At the r²SCAN level, monoclinic NiV2Se6 (No. 12) shows a mass density of 5.62 g/cm^3, a formation energy with respect to competing phases of 76 meV/atom, a crystal binding energy relative to isolated atoms of 3.84 eV/atom and a D(EF) of 0.27 per eV per atom.

According to r²SCAN, monoclinic SnGeSi4 (No. 10) has a mass density of 3.60 g/cm^3, a formation energy with respect to competing phases of 79 meV/atom and a crystal binding energy relative to isolated atoms of 4.22 eV/atom.

At the r²SCAN level, trigonal ScMgZr2Tc8 (No. 156) shows a mass density of 8.57 g/cm^3, a crystal binding energy relative to isolated atoms of 5.86 eV/atom and a D(EF) of 1.055 per eV per atom.

According to r²SCAN, La2Pd5GaO2 (I4/mmm) has a mass density of 8.49 g/cm^3, a formation energy with respect to competing phases of 128 meV/atom, a crystal binding energy relative to isolated atoms of 5.21 eV/atom and a D(EF) of 0.64 per eV per atom.